Calculated properties

Ga4In2SeS5 (space group Cm), two-dimensional crystal, 2 layers / PBE0@PBE (remark: doubtful) / electron affinity: 3.58 eV
Al2InP2As(100) slab (space group Imm2), 8.0 Å film / PBE / electron affinity: 4.21 eV
LiAgF4 (space group P21/c), (001) surface, 8.1 Å film / PBE+D3(BJ) / electron affinity: 7.86 eV
molybdomenite (PbSeO3), two-dimensional crystal, 2 layers / r2SCAN / electron affinity: 2.43 eV
Pb5S4Se(100) slab (space group C2/m), 18.5 Å film / PBE / electron affinity: 3.88 eV
tantalum vanadium oxide (TaVO5) (space group P2_1/m), (010) facet, 7.4 Å film / PBEsol / electron affinity: 4.98 eV
Bi3SbS3Te3, neutral S vacancy (next to 5 Bi and 1 Sb) in a sheet, 20-atom cell / RPBE (remark: doubtful) / electron affinity: 4.35 eV
ZnSiAsSb, (11-20) slab, about 8 Å thick (on the ordered crystal's own axes), with P for the outermost As / PBEsol / electron affinity: 4.61 eV
Al2In3As4Sb(11-20) slab (space group R3m), 8.6 Å film / PBE+D3 / electron affinity: 3.76 eV
lead bromide (PbBr2) (space group Pnma), two-dimensional crystal, 2 layers / LDA / electron affinity: 4.68 eV
beta-NaS(11-20) slab (space group P6_3/mmc), 6.7 Å film / HSE06 / electron affinity: 2.30 eV
MoSeS (space group C2/m), sheet, 1 layer / r2SCAN / electron affinity: 3.96 eV
rutile GeO2 (space group P42/mnm), (100) surface, 13.3 Å film / revPBE+D3(BJ) / electron affinity: 6.22 eV
SnSiGe2(11-20) slab (space group P3m1), 8.2 Å film, hydrogen-capped / LDA / electron affinity: 3.19 eV
gallium selenide (GaSe), two-dimensional crystal / PBE / electron affinity: 4.00 eV
zirconium titanium oxide (ZrTiO4), (100) slab, about 10 Å thick, with S for the outermost O / PBEsol / electron affinity: 4.83 eV
yttrium nickel bismuth antimonide (Y2Ni2BiSb) (space group R3m), (11-20) facet, 8.9 Å film / PBEsol / electron affinity: 3.48 eV
InBPAs (space group P3m1), (11-20) surface, 5.6 Å film / vdW-DF-C09 / electron affinity: 4.90 eV
cubic Ag2O (space group Pn-3m), (111) surface, 8.3 Å film / PBE+D3(BJ) / electron affinity: 4.48 eV
InGaAlAs3, (11-20) film, about 8 Å thick (on the ordered crystal's own axes) / r2SCAN+D4 / electron affinity: 3.97 eV
PbBrCl, two-dimensional crystal / PBEsol / electron affinity: 4.48 eV
BiSb3SeTe5, two-dimensional crystal / PBE / electron affinity: 4.32 eV
Hg2PBr (space group R3m), (11-20) surface, 8.6 Å film / revPBE / electron affinity: 3.41 eV
WSTe (space group P6_3mc), two-dimensional crystal, 2 layers / PBE+D3(BJ) (remark: doubtful) / electron affinity: 3.02 eV